First-principles data

When Ir3Mg [Imm2, No. 44] (at a pressure of 6 GPa) is calculated with DFT (PBEsol), the cell volume per atom is 14.0 Å³/atom.
When CdNbBr4 [C2/m, No. 12] is calculated with vdW-DF-cx, the N(E) within ~0.2 eV of E_F is 0.506 states/eV per atom.
We ran HSE12s on Y2C electride [R-3m] (remark: without LO-TO splitting) and found that its highest Γ-point phonon frequency is 405 cm^-1.
We ran HISS on Hg2SnSiAs4 [I-4] and found that its calculated E_g is 0.45 eV.
When BiZnI [Cmcm, No. 63] (+0.8% axial strain in the [001] direction) is calculated with MACE-MPA-0+D3(BJ) (machine-learned potential) (remark: without LO-TO splitting), the highest Γ-point phonon frequency is 170 cm^-1.
We ran rVV10 on TiSHI [R3m, No. 160] and found that its elastic modulus C13 is 11.91 GPa, its elastic modulus C33 is 55.91 GPa, its elastic modulus C44 is 8.51 GPa and its Poisson's ratio ν_H in the Hill approximation is 0.285.
We ran HISS on NbTiCN [Pmm2, No. 25] and found that its N(E) within ~0.2 eV of E_F is 0.417 states/eV per atom and its ⟨v_F⟩ is 3.678 10⁵ m/s.
When MoNa2Br6 [R-3, No. 148] (uniaxial ε_[11-20] = -4.5%, ε_⊥ = 0) is calculated with SOGGA, the total magnetic moment per atom is 0.22 μB per atom.
When Ga2Ag2S3Se [C2, No. 5] is calculated with hybrid DFT (HSE06), the calculated E_g (direct) is 2.010 eV.
When MoMgSrBaO6 [F-43m, No. 216] (at a pressure of 10 GPa) is calculated with TASK, the calculated E_g is 2.92 eV.
We ran GAM on W3MoSe12 [R-3, No. 148] and found that its formation energy referenced to the Im-3 phases of WSe3 and MoSe3 is 0.703 meV atom⁻¹.
We ran PET-OMat-S (machine-learned potential) on B2AsP [R3m, No. 160] (superlattice with 2/2 periodicity) and found that its orientation-averaged phonon thermal conductivity at 300 K is 256.7 W m⁻¹ K⁻¹, its lattice contribution to the thermal conductivity normal to the c axis at 300 K is 325.9 W m⁻¹ K⁻¹, its lattice thermal conductivity in the c direction at 300 K is 118.5 W m⁻¹ K⁻¹ and its Tr(κ_L)/3 at 300 K with zero isotopic mass variance is 273.9 W m⁻¹ K⁻¹.
When GaInSc2O6 [P-3m1, No. 164] (at a pressure of 6 GPa) is calculated with MACE-MPA-0+D3(BJ) (machine-learned potential), the cell volume per atom is 11.9 Å³/atom.
We ran DFT (PBEsol) on Cu2FeSiSe4 [Fmm2] and found that its unit cell dimension a is 7.738 Å, its b lattice parameter is 7.745 Å, its lattice parameter c is 10.87 Å, its crystallographic density D_x is 5.375 g/cc and its mean distance to the closest neighbouring atom is 2.348 Å.
We ran BLYP on YPd2Al3 [P6/mmm] and found that its N(E) within ~0.2 eV of E_F is 0.457 states/eV per atom.
When ZnCd3Se3Te [Cm, No. 8] (uniaxial ε_[100] = +1.5%, ε_⊥ = 0) is calculated with DFT (r2SCAN) (remark: without LO-TO splitting), the highest Γ-point phonon frequency is 186 cm^-1.